Calculated properties

* stannite CuZn2InS4 (I-42m), (100) surface, 8.1 Å film: HISS electron affinity 3.32 eV
* BaSrAgBi (F-43m), (110) surface, 11.5 Å film: DFT-HSE06 computed band gap 0.29 eV